Formula & System & Theory & Remark & Transition level below conduction band (+1/-1) [eV] \\
\hline
F_O in low-density a-InGaZnO$_4$ (5.53 g/cm³) & O site, original bond lengths 1.90 Å (Ga), 2.02 Å (Zn), 2.11 Å (In), 2.12 Å (Zn) & HISS & a learned potential made the glass; not checked against measurements; one site in one model; the ion has left its site, so it's more like an interstitial near a neutral vacancy; includes a lasting rearrangement of the glass & -0.11 \\